We ran HISS on a neutral copper monovacancy in lithium copper manganese selenide LiCu3MnSe4 in P-43m (supercell size: 36 atoms) and found that its net magnetic moment of the simulation cell (spin only) is 11 Bohr magnetons and its largest atomic spin magnetic moment is 4.202 Bohr magnetons.
We ran r2SCAN+D3(BJ) on HfCuAl2 intermetallic in P4/mmm and found that its density of states within about 0.4 eV of the Fermi energy is 0.343 states/eV per atom.
When the (11-20) face of indium zinc vanadium fluoride InZnVF6 in P312 (5.3 Å thick film) is calculated with PBEsol, the magnetization M is 0.22 μ_B/atom.
When the (100) face of titanium vanadium arsenide TiVAs in P4/nmm (8.9 Å thick film) is calculated with PBEsol, the calculated band gap is 0.00 eV.
When the (010) face of rubidium palladium sulfide Rb2Pd3S4 in Fddd (10.7 Å thick film) is calculated with HSE06 (remark: doubtful: it includes the strain energy of another functional's geometry), the E_surf is 0.90 J/m^2.
When the (11-20) face of MnFe intermetallic in P-6m2 (4.9 Å thick film) is calculated with PBEsol (remark: doubtful), the E_surf is 3.52 J/m^2.
We ran r2SCAN on InGaS2 in C2/c and found that its bulk modulus B is 22 GPa.
We ran PBEsol+DMFT on the (100) face of scandium manganese silicide ScMnSi in P4/nmm (9.4 Å thick film) and found that its calculated band gap is 0.00 eV.
When the (010) face of hafnium manganese oxide HfMnO4 in P2/c (5.1 Å thick film) is calculated with PBEsol (remark: not the ground state), the conduction band minimum below the vacuum level is 5.88 eV.
When lanthanum lutetium oxide in P6_3/mmc is calculated with PBEsol, the atomic volume is 15.8 Å³ per atom.
We ran HSEsol on the (100) face of CoAu2Zn5 intermetallic in I4/mmm (3.9 Å thick film) (remark: doubtful: it includes the strain energy of another functional's geometry) and found that its E_surf is 1.17 J/m^2.
We ran PBEsol on ordered Hg0.4Zn0.6Se0.8Te0.2 in R3m (remark: without LO-TO splitting) and found that its top zone-centre optical mode is 225 1/cm.